Calculated properties

At the hybrid DFT (HSE06) level, Li2PbGeS4 [I-42m] shows a formation energy of -0.9 eV/atom.